transition-state theory on PBE0-D3(BJ) gives the gas-phase reaction Ta(NtBu)(NEtMe)3 + NH3 → Ta(NtBu)(NH2)(NEtMe)2 + HNEtMe (remark: not checked against measurements; the barrier from the reactants' complex may be much higher) a log10(k_obs/s⁻¹) under pseudo-first-order conditions, 100 Pa co-reactant, 200 °C of -1.3, a log10(k_obs/s⁻¹) under pseudo-first-order conditions, 100 Pa co-reactant, 300 °C of -0.7 and a log10(k_obs/s⁻¹) under pseudo-first-order conditions, 100 Pa co-reactant, 400 °C of -0.3.

transition-state theory on ωB97M-V//PBE0-D3(BJ) gives the gas-phase reaction SiMe3(OEt) + HF → SiMe2F(OEt) + CH4 (remark: not checked against measurements; the barrier from the reactants' complex may be much higher) a log10(k_obs/s⁻¹) under pseudo-first-order conditions, 100 Pa co-reactant, 200 °C of -11.7, a log10(k_obs/s⁻¹) under pseudo-first-order conditions, 100 Pa co-reactant, 300 °C of -9.2 and a log10(k_obs/s⁻¹) under pseudo-first-order conditions, 100 Pa co-reactant, 400 °C of -7.5.

transition-state theory on CCSD(T)//PBE0-D3(BJ) predicts that the gas-phase reaction TiCp2Me2 + H2 → TiCpHMe2 + CpH (remark: not checked against measurements) has a log10(k_obs/s⁻¹) under pseudo-first-order conditions, 100 Pa co-reactant, 200 °C of -19.8, a log10(k_obs/s⁻¹) under pseudo-first-order conditions, 100 Pa co-reactant, 300 °C of -15.5 and a log10(k_obs/s⁻¹) under pseudo-first-order conditions, 100 Pa co-reactant, 400 °C of -12.4.

transition-state theory on ωB97M-V//PBE0-D3(BJ) gives the gas-phase reaction PdCp(allyl) + H2 → PdCpH + propene (remark: not checked against measurements; oxidative addition wasn't searched) a log10(k_obs/s⁻¹) under pseudo-first-order conditions, 100 Pa co-reactant, 200 °C of -10.4, a log10(k_obs/s⁻¹) under pseudo-first-order conditions, 100 Pa co-reactant, 300 °C of -7.8 and a log10(k_obs/s⁻¹) under pseudo-first-order conditions, 100 Pa co-reactant, 400 °C of -6.0.

transition-state theory on ωB97M-V//PBE0-D3(BJ) gives the gas-phase reaction BiMe3 + NH3 → BiMe2(NH2) + CH4 (remark: not checked against measurements; the barrier from the reactants' complex may be much higher) a log10(k_obs/s⁻¹) under pseudo-first-order conditions, 100 Pa co-reactant, 200 °C of -16.7, a log10(k_obs/s⁻¹) under pseudo-first-order conditions, 100 Pa co-reactant, 300 °C of -13.2 and a log10(k_obs/s⁻¹) under pseudo-first-order conditions, 100 Pa co-reactant, 400 °C of -10.7.

transition-state theory on ωB97M(2)//PBE0-D3(BJ) gives the gas-phase reaction Hf(NMe2)4 + H2S → Hf(NMe2)3(SH) + HNMe2 (remark: not checked against measurements; the reactants first form a complex; the barrier from the reactants' complex may be much higher) a log10(k_obs/s⁻¹) under pseudo-first-order conditions, 100 Pa co-reactant, 200 °C of 1.7, a log10(k_obs/s⁻¹) under pseudo-first-order conditions, 100 Pa co-reactant, 300 °C of 1.8 and a log10(k_obs/s⁻¹) under pseudo-first-order conditions, 100 Pa co-reactant, 400 °C of 1.9.

transition-state theory on ωB97M-V//PBE0-D3(BJ) predicts that the gas-phase reaction La(OtBu)3 + NH3 → La(NH2)(OtBu)2 + tBuOH (remark: not checked against measurements; the saddle lies below the separated products; the reactants first form a complex; the barrier from the reactants' complex may be much higher) has a log10(k_obs/s⁻¹) under pseudo-first-order conditions, 100 Pa co-reactant, 200 °C of -0.4, a log10(k_obs/s⁻¹) under pseudo-first-order conditions, 100 Pa co-reactant, 300 °C of 1.4 and a log10(k_obs/s⁻¹) under pseudo-first-order conditions, 100 Pa co-reactant, 400 °C of 2.7.

transition-state theory on ωB97M-V//PBE0-D3(BJ) predicts that the gas-phase reaction Mg(NEt2)2 + NH3 → Mg(NH2)(NEt2) + HNEt2 (remark: not checked against measurements; the saddle lies below the separated products; the reactants first form a complex; the barrier from the reactants' complex may be much higher) has a log10(k_obs/s⁻¹) under pseudo-first-order conditions, 100 Pa co-reactant, 200 °C of 6.6, a log10(k_obs/s⁻¹) under pseudo-first-order conditions, 100 Pa co-reactant, 300 °C of 5.8 and a log10(k_obs/s⁻¹) under pseudo-first-order conditions, 100 Pa co-reactant, 400 °C of 5.3.